DFT results

| compound | system | theory | remark | result |
|---|---|---|---|---|
| isolated neutral Na–V diatomic system | lowest-energy state found, with respect to the isolated atoms | scalar-relativistic MP2 | not checked against measurements | interatomic potential energy U(r) at r = 1 Å 57.58 eV; interatomic potential energy U(r) at r = 1.1 Å 37.24 eV; interatomic potential energy U(r) at r = 1.2 Å 23.94 eV; interatomic potential energy U(r) at r = 1.3 Å 15.51 eV; interatomic potential energy U(r) at r = 1.4 Å 10.24 eV; interatomic potential energy U(r) at r = 1.5 Å 6.936 eV |
| isolated neutral F–Hg diatomic system | lowest-energy state found, with respect to the isolated atoms | scalar-relativistic CCSD(T) | not checked against measurements | interatomic potential energy U(r) at r = 0.6 Å 611.6 eV; interatomic potential energy U(r) at r = 0.7 Å 355.2 eV; interatomic potential energy U(r) at r = 0.8 Å 214.4 eV; interatomic potential energy U(r) at r = 0.9 Å 132.3 eV; interatomic potential energy U(r) at r = 1 Å 82.43 eV; interatomic potential energy U(r) at r = 1.1 Å 51.09 eV |
| isolated neutral Nb–Ta diatomic system | lowest-energy state found, with respect to the isolated atoms | scalar-relativistic MP2 | not checked against measurements; lacks spin-orbit coupling, which matters here; less sure, as one determinant describes the pair poorly; far from CCSD(T), as second order isn't enough | interatomic potential energy U(r) at r = 2 Å -7.720 eV |
| isolated neutral He–He atom pair | lowest-energy state found, with respect to the isolated atoms | scalar-relativistic CCSD(T) | the same calculation in r2SCAN missed its lab check on noble gases' repulsion below 80 eV | interatomic potential energy U(r) at r = 0.05 Å 923.4 eV; interatomic potential energy U(r) at r = 0.07 Å 602.9 eV; interatomic potential energy U(r) at r = 0.1 Å 370.1 eV; interatomic potential energy U(r) at r = 0.125 Å 266.8 eV; interatomic potential energy U(r) at r = 0.15 Å 201.6 eV; interatomic potential energy U(r) at r = 0.2 Å 127.1 eV |
| isolated neutral P–Xe diatomic system | lowest-energy state found, with respect to the isolated atoms | scalar-relativistic CCSD(T) | not checked against measurements | interatomic potential energy U(r) at r = 1.1 Å 111.0 eV; interatomic potential energy U(r) at r = 1.2 Å 77.99 eV; interatomic potential energy U(r) at r = 1.3 Å 54.39 eV; interatomic potential energy U(r) at r = 1.4 Å 37.60 eV; interatomic potential energy U(r) at r = 1.5 Å 25.85 eV; interatomic potential energy U(r) at r = 1.6 Å 17.75 eV |
| an isolated pair of neutral Y and Ru atoms | lowest electronic state found, relative to the separate atoms | scalar-relativistic ωB97M-V | not checked against measurements | interatomic potential energy U(r) at r = 1.3 Å 37.44 eV; interatomic potential energy U(r) at r = 1.4 Å 20.51 eV; interatomic potential energy U(r) at r = 1.5 Å 10.07 eV; interatomic potential energy U(r) at r = 1.6 Å 3.805 eV; interatomic potential energy U(r) at r = 1.8 Å -1.784 eV; interatomic potential energy U(r) at r = 2 Å -3.066 eV |
| isolated neutral P–Mn diatomic system | lowest-energy state found, with respect to the isolated atoms | scalar-relativistic ωB97M-V | not checked against measurements | interatomic potential energy U(r) at r = 0.5 Å 773.8 eV; interatomic potential energy U(r) at r = 0.6 Å 452.8 eV; interatomic potential energy U(r) at r = 0.7 Å 277.1 eV; interatomic potential energy U(r) at r = 0.8 Å 166.3 eV; interatomic potential energy U(r) at r = 0.9 Å 99.27 eV; interatomic potential energy U(r) at r = 1 Å 60.91 eV |
| isolated neutral He–Tl diatomic system | lowest-energy state found, with respect to the isolated atoms | scalar-relativistic CCSD(T) | not checked against measurements | interatomic potential energy U(r) at r = 0.1 Å 9836.2 eV; interatomic potential energy U(r) at r = 0.125 Å 6694.4 eV; interatomic potential energy U(r) at r = 0.15 Å 4758.2 eV; interatomic potential energy U(r) at r = 0.2 Å 2643.7 eV; interatomic potential energy U(r) at r = 0.25 Å 1632.9 eV; interatomic potential energy U(r) at r = 0.3 Å 1084.4 eV |
| isolated neutral B–Se diatomic system | lowest-energy state found, with respect to the isolated atoms | scalar-relativistic CCSD(T) | not checked against measurements | interatomic potential energy U(r) at r = 0.8 Å 82.04 eV; interatomic potential energy U(r) at r = 0.9 Å 51.72 eV; interatomic potential energy U(r) at r = 1 Å 31.31 eV; interatomic potential energy U(r) at r = 1.1 Å 17.46 eV; interatomic potential energy U(r) at r = 1.2 Å 8.283 eV; interatomic potential energy U(r) at r = 1.3 Å 2.410 eV |
| isolated neutral Sr–Tc diatomic system | lowest-energy state found, with respect to the isolated atoms | scalar-relativistic MP2 | not checked against measurements; far from CCSD(T), as second order isn't enough | interatomic potential energy U(r) at r = 1.6 Å 10.21 eV |
| isolated neutral N–Co diatomic system | lowest-energy state found, with respect to the isolated atoms | scalar-relativistic LDA | not checked against measurements | interatomic potential energy U(r) at r = 0.9 Å 26.66 eV; interatomic potential energy U(r) at r = 1 Å 12.42 eV; interatomic potential energy U(r) at r = 1.1 Å 3.951 eV; interatomic potential energy U(r) at r = 1.2 Å -0.975 eV; interatomic potential energy U(r) at r = 1.3 Å -3.616 eV; interatomic potential energy U(r) at r = 1.4 Å -4.796 eV |
| isolated neutral Ar–In diatomic system | lowest-energy state found, with respect to the isolated atoms | scalar-relativistic LDA | not checked against measurements | interatomic potential energy U(r) at r = 3.25 Å -0.091 eV |
| an isolated pair of neutral N and Re atoms | lowest electronic state found, relative to the separate atoms | scalar-relativistic LDA | not checked against measurements; lacks spin-orbit coupling, which matters here | interatomic potential energy U(r) at r = 1.4 Å -5.077 eV; interatomic potential energy U(r) at r = 1.5 Å -6.984 eV |
| isolated neutral Ge–Pb diatomic system | lowest-energy state found, with respect to the isolated atoms | scalar-relativistic CCSD(T) | not checked against measurements | interatomic potential energy U(r) at r = 0.8 Å 581.5 eV; interatomic potential energy U(r) at r = 0.9 Å 356.4 eV; interatomic potential energy U(r) at r = 1 Å 219.4 eV |
| an isolated pair of neutral Ni and Rh atoms | lowest electronic state found, relative to the separate atoms | scalar-relativistic MP2 | not checked against measurements | interatomic potential energy U(r) at r = 0.3 Å 8033.9 eV; interatomic potential energy U(r) at r = 0.35 Å 5397.1 eV; interatomic potential energy U(r) at r = 0.4 Å 3739.4 eV; interatomic potential energy U(r) at r = 0.45 Å 2674.8 eV; interatomic potential energy U(r) at r = 0.5 Å 1964.9 eV; interatomic potential energy U(r) at r = 0.6 Å 1031.8 eV |
| isolated neutral Ti–Ni diatomic system | lowest-energy state found, with respect to the isolated atoms | scalar-relativistic ωB97M-V | not checked against measurements | interatomic potential energy U(r) at r = 0.2 Å 11326.5 eV; interatomic potential energy U(r) at r = 0.25 Å 6887.4 eV; interatomic potential energy U(r) at r = 0.3 Å 4414.8 eV; interatomic potential energy U(r) at r = 0.35 Å 2983.9 eV; interatomic potential energy U(r) at r = 0.4 Å 2111.9 eV; interatomic potential energy U(r) at r = 0.45 Å 1536.7 eV |